{"compound": "ZnRhNb", "space_group": "P6̄2m, hexagonal", "method": "DFT-r2SCAN", "Im ε_inter at ħω = 3 eV": 20, "Im ε_inter at ħω = 5 eV": 12}
{"compound": "In₇Ag₅Sr", "space_group": "Imm2, orthorhombic", "method": "DFT-r2SCAN", "volume-normalized absorption cross section of a small nanosphere in water (400–700 nm) [μm²/μm³]": 11, "volume-normalized absorption cross section of a small nanosphere in water (700–1350 nm) [μm²/μm³]": 2.5}
{"compound": "In₅Cu₇Zr", "space_group": "Imm2, orthorhombic", "method": "DFT-r2SCAN", "electron occupation of the 5p subshell per indium atom": 2.4, "occupied In 5p band center relative to the Fermi level [eV]": -3.64}
{"compound": "VMgKCl₆", "space_group": "C2/c, monoclinic", "method": "r2SCAN+U+rVV10", "b-axis hole mass mh,b [m_0]": 6.9, "mh* at 5° from [101] [m_0]": 18, "hole band mass in a direction inclined at 20° to [100] [m_0]": 26}